First-principles data

Task: estimate the rev-vdW-DF2 result for the Br_Se defect (site 3 of 4) in trigonal Hf3TiSe8 in P-3m1 (1 in 24) (remark: doubtful: it includes the strain energy of another functional's geometry).
Answer: substitution energy -0.8 eV

Q: What does DFT (r2SCAN) give for tetragonal Fe4Al3Si (110) in P4/mmm (4.0 Å film)?
A: The density of electronic states g(E) within roughly 0.2 eV on either side of the Fermi level is 0.571 states/eV per atom and the highest spin moment of any atom is 2.623 μ_B.

Task: estimate the r2SCAN+D3(BJ) result for the Hf_In defect in tetragonal ZnInAlTe4 in I-4 (1 in 5).
Answer: total spin magnetic moment of the cell 1 μ_B and highest spin moment of any atom 0.517 μ_B

Task: estimate the DFT-PBEsol result for the Mn_Fe defect in cubic WFe4Zn in F-43m (1 in 16).
Answer: density of electronic states g(E) within roughly 0.4 eV on either side of the Fermi level 0.978 states/eV per atom, spin polarisation in the vicinity of the Fermi level -10.21 %, total spin magnetic moment of the cell 20.87 μ_B and highest spin moment of any atom 1.557 μ_B

Task: estimate the hybrid DFT (HSE06) result for the Ge_B^{0} defect in monoclinic Ba2Ir2BGe2 in C2/m (28-atom cell).
Answer: density of electronic states g(E) within roughly 0.4 eV on either side of the Fermi level 0.332 states/eV per atom

Task: estimate the hybrid DFT (HSE06) result for tetragonal LaPd2GeSb (110) in P4/nmm (6.7 Å film).
Answer: theoretical bandgap 0.0 eV

Q: What does DFT (r2SCAN) give for a neutral Ag vacancy (site 2 of 3) in MgSc4Ag5 in P4/mmm (40-atom cell)?
A: The density of electronic states g(E) within roughly 0.4 eV on either side of the Fermi level is 0.790 states/eV per atom.

Task: estimate the hybrid DFT (HSE06) result for orthorhombic Ta4NbMo2 in Cmmm.
Answer: density of electronic states g(E) within roughly 0.4 eV on either side of the Fermi level 0.658 states/eV per atom, isotropic shear modulus μ (Hill approximation) 48.85 GPa, VRH-averaged elastic modulus E 136.3 GPa, Γ-point frequency of the computational cell's topmost phonon branch 322.2 1/cm, ΔE_mix vs. P6/mmm Ta4Nb3 and P6/mmm Ta4Mo3 -9.082 meV per atom and Poisson's ratio (Voigt–Reuss–Hill average) 0.395